First-principles data

Calculations on a surface Ge atom (bonded to Cl and 2 Ge, and to O of the adsorbate; 1.7 Å below the adsorbate-free surface's top heavy atom) beside reacted RuO4 (inserted into a surface bond) on Cl-terminated Ge(100)-(2×1) (one Cl per dimer atom) (surface coverage 0.78 nm⁻²) with r²SCAN ΔSCF on r²SCAN+rVV10 geometries (remark: its lab check passed, but had no case like this; a 3p hole stands in for the 3d one; other products may be lower) yield a core-level Ge 3d5/2 binding energy (from the vacuum level of the adsorbate-free surface, calibrated to one measured line) of 36.38 eV, a core-level Ge 3d5/2 binding-energy shift (relative to the substrate's own line) of 1.14 eV, an initial-state part of the Ge 3d5/2 shift (relative to the substrate's own line) of 0.75 eV and a final-state (screening) part of the Ge 3d5/2 shift (relative to the substrate's own line) of 0.39 eV.